Computed values

According to HSE06@PBE, cubic NaTaO3 in Pm-3m, cubic (at 16 GPa) has a theoretical Eg (direct) of 4.992 eV. Measurements on NaTaO3 (perovskite, Pnma) at ambient pressure find a band gap of 4.0 eV (powder, solid-state synthesis at 850 °C).
At the DFT-PBEsol level, ZrTaNb2N4 in P-6m2, hexagonal ([0001] axis strained uniaxially by -1.5%) shows a DOS near EF (about ±0.2 eV) of 0.233 states/eV per atom, a strain-induced change in total energy of 4.742 meV per atom and a uniaxial stress σ (positive in tension) of -8.993 GPa.
At the MACE-MPA-0 (machine-learned potential) level, SrCaSn2O6 in I-42m, tetragonal shows a volume of 13.3 Å^3/atom.
At the HSE06@PBE level, MgCd2ZnO4 in Pm, monoclinic shows a theoretical bandgap energy of 2.00 eV.
At the PBE+D3 level, SnSiO4 in Cmmm (+2% biaxial strain in the (001) plane) shows a volume of 10.5 Å^3/atom.
According to DFT-PBEsol, an ultrathin sheet of Cu2WS4 (+4% in-plane uniaxial strain perpendicular to the shortest lattice vector) has an average nearest-neighbor distance of 2.258 angstrom, a height difference Δz between the highest and lowest atoms of 2.547 angstrom, a d_min(Cu–first shell) of 2.308 angstrom, a longest Cu–X distance (X = first-shell neighbor) of 2.331 angstrom and an in-plane transverse strain of -0.375 %.
At the DFT-PBE level, Zr3O in R-3c, rhombohedral ([0001] axis strained uniaxially by +1%) shows a strain-induced change in total energy of 0.884 meV per atom and a uniaxial stress σ (positive in tension) of 1.600 GPa.
According to DFT-PBE, Li2TaNbS6 in R3, rhombohedral (biaxial ε∥ = +1%, (0001) plane) has a volume of 19.8 Å^3/atom.
According to HSE06@PBE, GeSnO4 in P21/c (+1.6% biaxial strain in the (001) plane, other dimensions held) has a theoretical bandgap energy of 2.14 eV.
According to revTPSS, Ca3In in Fm-3m has a DOS near EF (about ±0.2 eV) of 0.697 states/eV per atom and a mean Fermi velocity ⟨vF⟩ of 4.098 10⁵ m/s.
According to DFT-PBEsol, InGaP2 in P3m1, trigonal (at 6 GPa) has a theoretical Eg (direct) of 0.897 eV. In experiments on Ga0.5In0.5P (alloy, F-43m) at ambient pressure, the band gap is 1.98 eV.
At the GW (G₀W₀@PBE) level, AlBN2 in R3m, rhombohedral ((0001)-plane biaxial strain: +1%, cell clamped out of plane) shows a theoretical bandgap energy of 4.64 eV.